DFT results

r²SCAN run on near-interface Si dangling-bond defect in Si2N2O/Si(001) (three Si neighbors) after substitution of N for the undercoordinated atom, 1.0 Å into the Si from interface 2 (remark: one site in one model; not checked against measurements) finished: passivation reaction energy (negative if exothermic) exchanging atoms with N2 molecules and Si (Fermi level at mid-gap of Si) = 0.12 eV